We ran HSE06 ΔSCF on an O atom (bonded to 3 Hf at 2.01 to 2.14 Å; 2.9 Å from the defect's centre; 2.4 Å into the amorphous HfO2 from the interface) at an O vacancy with added 2 H (charge 0; 0.6 Å into the amorphous HfO2 from the interface) in a stack of amorphous HfO2 on amorphous SiO2 (remark: atoms' shifts narrowly missed their lab check; one small model of the interface; includes a wider rearrangement of the stack) and found that its core-level O 1s binding-energy shift (relative to the same atom without the defect) is -0.16 eV. When an O atom (bonded to C; O-C 1.13 Å) of intact adsorbed Mo(CO)6 on pristine β-Ga2O3(010) (coverage 0.73 per nm²) is calculated with PBEsol ΔSCF on r2SCAN+rVV10 geometries (remark: not checked against measurements; the surface is metastable, as it has a lower form; less sure, as electrons probably drifted into a level that the hole pulls down), the core-level O 1s binding-energy shift (relative to O bonded to C in gaseous hexacarbonylmolybdenum) is 0.48 eV. When Ca on Hf's site next to Zr on Hf's site in monoclinic HfO2 (P21/c) (charge -2, atom: O with 1 Zr at 1.96 Å, 1 Hf at 2.05 Å and 1 Ca at 2.21 Å, 2.0 Å from the defect) is calculated with PBEsol ΔSCF on r2SCAN geometries (remark: such values missed their lab check), the core-level O 1s binding-energy shift (relative to the same site in the perfect crystal) is -0.96 eV and the core-level O 1s binding-energy shift (relative to the mean over O's sites in the perfect crystal) is -1.20 eV. We ran r2SCAN ΔSCF on the H_i–Sr_La center in hexagonal La2O3 (charge 0, atom: O with 3 La at 2.34 to 2.42 Å and 1 Sr at 2.44 Å, 2.4 Å from the defect) (remark: such values missed their lab check) and found that its core-level O 1s binding-energy shift (relative to the same site in the perfect crystal) is -0.14 eV, its core-level O 1s binding-energy shift (relative to the mean over O's sites in the perfect crystal) is -0.01 eV, its initial-state part of the O 1s shift (relative to the same site in the perfect crystal) is -0.17 eV and its final-state (screening) part of the O 1s shift (relative to the same site in the perfect crystal) is 0.03 eV.